Formula; Case; Theory; Remark; Result
wurtzite-structured Al₀.₇₅Sc₀.₂₅N(0001) thin film with hafnium (0001) top and bottom electrodes shorted together; 8 cation planes thick, ordered alloy with zigzag chains of the rarer cation, hcp Hf strained to fit the film, single domain; TASK on r²SCAN+rVV10 geometries; "not checked against measurements; an interface reacted"; out-of-plane electric field in the film (negative when opposite to the polarization) 5.0 MV/cm
capacitor at V = 0 (film: wurtzite Al₀.₇₅Sc₀.₂₅N (0001), both electrodes: TaC (111) with C termination); 8 cation planes thick, ordered alloy with zigzag chains of the rarer cation, rock-salt TaC strained to fit the film, abrupt single-domain model; TASK on r²SCAN+rVV10 geometries; the same calculation in HSE06 missed its lab check; "n-type SBH (polarization away from the interface) 2.53 eV; conduction-band offset from the electrode Fermi level (P toward the interface) 3.37 eV; p-type Schottky barrier with polarisation pointing away from the interface 2.36 eV; hole injection barrier at the electrode to which the polarization points 1.51 eV"
amorphous InGaZnO4 (cooled at 3 K/ps); "O atom (neighbours Ga at 1.95 Å (which has 4 O), Ga at 2.00 Å (4 O), In at 2.07 Å (4 O), Zn at 2.11 Å (5 O); 2.44 Å from the defect) at an O vacancy (charge +2; the missing O was bonded to 2 In, 1 Ga and 1 Zn; nearest metals Zn at 2.0 Å, In at 2.4 Å, Ga at 2.6 Å, In at 2.8 Å and Zn at 3.2 Å)"; LAK ΔSCF on r²SCAN geometries; "not checked against measurements; a learned potential made the glass; without the cell's charged background, about 0.2 eV higher per unit of positive charge"; O 1s chemical shift in binding energy, referenced to the average of all O sites in the defect-free film 1.09 eV
amorphous In-Ga-Zn oxide (In:Ga:Zn = 1:3:6); "Zn atom (bonded to 4 O; 3.89 Å from the defect) at an O vacancy (charge +2; the missing O was bonded to 1 In, 1 Ga and 1 Zn; nearest metals Ga at 2.3 Å, Zn at 2.4 Å, In at 2.5 Å, Ga at 2.7 Å and Zn at 3.2 Å)"; r2SCAN meta-GGA; "not checked against measurements; a learned potential made the glass; without the cell's charged background, about 0.2 eV higher per unit of positive charge; with the core hole its sign may differ"; "initial-state ΔBE(Zn 1s) vs. the Zn mean in the defect-free film 0.47 eV; Zn 1s binding energy shift in the initial-state approximation, relative to the same atom without the defect 0.43 eV"